Calculated properties

## clean (110) surface of W, reaction F* + SiMe3* → SiMe3F (ligand's removal by a reducing agent's fragment; following SiMe3F → SiMe3* + F*; the grafted Si is bonded to three W of the surface), surface cell area 1.13 nm²
r2SCAN+rVV10 results
TS bond length of the longer of the two C–W bonds that are cleaved: 4.23 angstrom
lower limit of the transition-state imaginary frequency: 146 1/cm